DFT results

| formula | symmetry | system | functional | remark | result |
|---|---|---|---|---|---|
| monoclinic Ag2RhHfO5 | P21 | - | r2SCAN meta-GGA | - | formation energy -1.52 eV atom⁻¹ |
| tetragonal Pt2FeAl | I4/mmm | - | r2SCAN meta-GGA | - | V/N 14.1 Å³/atom |
| ZnGa2SiN4 | P3m1 | - | r2SCAN meta-GGA | - | theoretical energy band gap 0.82 eV |
| monoclinic ZrRu2O7 | P21 | - | r²SCAN+rVV10 | - | maximum atomic magnetic moment μ_max 1.08 μ_B; magnetic polarization J 0.00 T |
| trigonal MnTi2GeO6 | P-3 | - | r²SCAN+U | - | maximum atomic magnetic moment μ_max 4.15 μ_B; magnetic polarization J 0.00 T; lowest energy among non-FM spin configurations, referenced to FM -35 meV per magnetic atom |
| trigonal Li3NbO3 | P3 | - | r2SCAN meta-GGA | - | formation energy -2.27 eV atom⁻¹ |
| Ca2MoCu | P2/m | - | r2SCAN meta-GGA | the magnetic order is undecided | maximum atomic magnetic moment μ_max 0.02 μ_B; magnetic polarization J 0.00 T; abs((N_↑ − N_↓)/(N_↑ + N_↓)) at EF 1 % |
| BiGeSe4 | Pbcn | - | r²SCAN+rVV10 | - | formation energy -0.32 eV atom⁻¹ |
| orthorhombic Ga2TiO4Se | I222 | - | r²SCAN+U+rVV10 | - | net magnetic moment μ 0.00 Bohr magnetons per atom |
| ScIrSbTe5 | C2/m | - | r²SCAN+rVV10 | - | decomposition energy (negative if stable) 57 meV/atom |
| cubic TmHf3O3N3 | I213 | - | r2SCAN meta-GGA | - | formation energy -2.81 eV atom⁻¹ |
| triclinic K8SrMgW4ReO20(AsO4) | P1 | no spin | HSE06 hybrid DFT | - | theoretical smallest valence-to-conduction band separation at the same k-point 4.21 eV; volumetric mass density 3.88 g/cm³ |
| 2H-MoSe2 | P63/mmc | (0001) surface | r²SCAN+rVV10 | - | ionisation energy 5.36 eV |
| tetragonal Cu2SiO4 | P4/nmm | - | r²SCAN+U | - | net magnetic moment μ 0.00 Bohr magnetons per atom |
| trigonal CuFePtCr2Te4 | P3m1 | - | r2SCAN meta-GGA | the magnetic order is undecided | maximum atomic magnetic moment μ_max 3.34 μ_B; magnetic polarization J 0.18 T; abs((N_↑ − N_↓)/(N_↑ + N_↓)) at EF 25 % |
| monoclinic WNiCu2 | Pm | - | r2SCAN meta-GGA | - | formation energy 0.03 eV atom⁻¹ |
| monoclinic Mn2IF3 | C2 | - | r²SCAN+U | - | V/N 31.1 Å³/atom |
| Sr2PtPI | R3m | - | r²SCAN+rVV10 | - | shear modulus 27 GPa; tensile modulus 67 GPa |
| NbVO5 | P42/m | - | r2SCAN meta-GGA | - | high-frequency dielectric constant ε∞ (r2SCAN) 4.86 |
| rhombohedral AuIn2Sn | R-3m | - | GGA-PBEsol | - | net magnetic moment μ 0.00 Bohr magnetons per atom |
| orthorhombic Mn3IrAl2 | Amm2 | - | r2SCAN meta-GGA | - | V/N 14.0 Å³/atom |
| rhombohedral palladium monotelluride | R3m | - | r2SCAN meta-GGA | - | net magnetic moment μ 0.00 Bohr magnetons per atom |
| hexagonal V4SiC3 | P63/mmc | - | r²SCAN+DMFT at 600 K with a fixed double counting | - | magnetic-ion character at the poorer band edge in DMFT, set to 0 if gapless or if a wide band determines the gap 0.00 % |
| monoclinic Sr3YFeN4 | P21/m | - | r2SCAN meta-GGA | - | V/N 18.7 Å³/atom |